According to DFT-r2SCAN, interstitial C at the C core of the 90° Shockley partial in SiC (space group F-43m) (Burgers vector 1/6⟨112⟩, line along ⟨110⟩, glide plane (111), core structure: glide set, with the double-period reconstruction, one defect per 12.3 Å of line) (remark: this method missed its lab check in Si) has a binding energy to the dislocation (positive if they attract, Fermi level at mid-gap, charge 0 at the core and +1 in the bulk) of 5.14 eV, a binding energy to the dislocation (positive if they attract, charge +1) of 4.79 eV and a binding energy to the dislocation (positive if they attract, charge 0) of 5.59 eV.
According to DFT-r2SCAN, Be interstitial at the Ga-core 30° Shockley partial dislocation in gallium monoarsenide (GaAs) (space group F-43m, cubic) (Burgers vector 1/6⟨112⟩, line along ⟨110⟩, glide plane (111), core structure: glide set, with its core atoms paired along the line, one defect per 16.0 Å of line) (remark: this method missed its lab check in Si; the core shifts or is rebuilt, so it depends on the defects' spacing) has a binding energy to the dislocation (positive if they attract, charge 0) of 1.34 eV.